[r2SCAN] Th3Ti2N6 (I4/mmm): resistivity at 300 K = 116.8 μΩ cm